According to r2SCAN, TaB3 (R-3m) has a mean atomic volume of 8.9 Å³/atom.